Calculated properties

1. Sr2Ir12Si7 (space group No. 147): DFT-r2SCAN worst-axis resistivity scaling figure of merit ρ_0 × λ 47.3 ×10⁻¹⁶ Ω m²